Computed values

compound & symmetry & system & theory & result \\
\hline
Ag4RuO5 & P-1 & - & DFT (r2SCAN) & maximum local moment m$_{max}$ 1.30 Bohr magnetons; J$_s$ 0.00 T; min(E$_{non}$-FM) − E$_{FM}$ -65 meV per magnetic atom \\
MnPdGe & Pnma & (100) surface & DFT (r2SCAN) & surface formation energy 1.11 J m-2 \\